Calculated properties

Q: What does ωB97M-V//ωB97X-D3(BJ) give for gaseous NiCl2(thf) (name: dichloro(tetrahydrofuran)nickel)?
A: The Ni 3d weight in the excess-electron MO of the relaxed anion is 89 %, the Cl 3p weight in the excess-electron MO of the relaxed anion is 9 % and the RMS radius of the excess-electron orbital in the relaxed anion is 1.1 Å.

Task: estimate the ωB97M-V//ωB97X-D3(BJ) result for gaseous NiCl2(C2H4) (name: dichloro(ethylene)nickel).
Answer: Ni 3d weight in the excess-electron MO of the relaxed anion 90 %, Cl 3p weight in the excess-electron MO of the relaxed anion 10 % and RMS radius of the excess-electron orbital in the relaxed anion 1.1 Å